First-principles data

At the r²SCAN+rVV10 level, m-phase Hf0.5Zr0.5O2 (P21/c), W dopant at 6.25% of cation sites, compensating cation vacancies at 3.12% of cation sites (σ = 0, single SQS configuration, Zr15Hf14W2O64) shows an effective coordination number of O of 3.3 and a mean bond length of O of 2.114 Å.

According to transition-state theory on ωB97M-V//r²SCAN+rVV10, the reaction O-H* + Ti(NMe2)4 → O-Ti(NMe2)3* + HNMe2 (Ti(NMe2)4 = tetrakis(dimethylamido)titanium) at a full inhibitor layer of acetic acid (bound by AcOH + OH* → C2H3O2* + H2O; 3.4 per nm²) on a-SiO2 with a surface OH coverage of 4.1 per nm² (1.45 nm² supercell, gas pressure 10 Pa) (remark: not checked against measurements; from a constrained structure, not a true saddle; one patch of a glass that a learned potential made; the slab has a lower form; with estimated vibrations) has a log10 of the rate constant of the reaction from the adsorbed state in s⁻¹ (250 °C) of 0.4.

At the HSE06 on r²SCAN geometries level, the metal with the most spin at an O vacancy holding one H (charge 0; with one electron trapped on metals) in non-crystalline In-Zn oxide of metal composition In:Zn = 2:1 (remark: not checked against measurements; a learned potential made the glass; this method's Ga and In couplings were 30 to 70% too small in two measured radicals; the isotropic part lacks core polarization; such forms are almost never the stable ones; most sites may ionize in a larger cell; some sites aren't minima in HSE06) shows an isotropic ¹¹⁵In hyperfine coupling (mean over 4 sites where that is In) of 3255 MHz, an isotropic ¹¹⁵In hyperfine coupling (lowest of 4 sites where that is In) of 2239 MHz, an isotropic ¹¹⁵In hyperfine coupling (highest of 4 sites where that is In) of 4685 MHz and a scatter (1σ) of the isotropic ¹¹⁵In hyperfine coupling (over 4 sites where that is In) of 1089 MHz.

According to r²SCAN+rVV10, the etch step (*Ge)2(*GeH)GeH + HF(g) + H2O(g) → (*Ge)2(*GeH)GeF + H2(g) + H2O(g) (HF replacing H, with H2O as the proton's relay) on Ge(100)-(2×1), with one H on each dimer atom (1.28 nm² cell) has a lower bound on the transition state's imaginary frequency of 573 cm-1.

At the r²SCAN+rVV10//rev-vdW-DF2 level, the reaction OH* → H* + O* on Ni/Si-terminated NiSi(111) (remark: not checked against measurements) shows a reaction energy (each species adsorbed separately) of -0.59 eV.

According to B2GP-PLYP-D3(BJ)//ωB97X-D3(BJ), dissociative attachment (e + Ge(NH2) → NH2⁻ + Ge, gas phase) (remark: not checked against measurements; an atom's spin-orbit lowering may be too small) has a thermochemical threshold energy at 0 K of 3.00 eV.

According to DFT (r2SCAN), the Σ35 (513)[11-2] symmetric tilt grain boundary in bcc Mo has a shortest Mo-Mo distance of 2.38 Å.

At the ωB97M-V//ωB97X-D3(BJ) level, gaseous SrMe (name: methylstrontium) shows a Sr 5s share of the orbital emptied by vertical ionization of 82 %, a C 2p share of the orbital emptied by vertical ionization of 5 %, a share of the orbital emptied by vertical ionization that lies outside the free atoms' occupied shells of 10 % and a root-mean-square radius of the orbital emptied by vertical ionization of 2.5 Å.